Calculated properties

crystal & space group & case & theory & volume [Å³ per atom] \\
\hline
GeZnO$_{2}$ & Cmmm, no. 65 & - & GGA-PBE & 15.5 \\
RbCdF$_{3}$ (rubidium trifluorocadmate) & Pm$\bar{3}$m, no. 221 & (110) plane strained biaxially by -1.5% & CHGNet 0.3.0+D3(BJ) (machine-learned potential) & 17.7 \\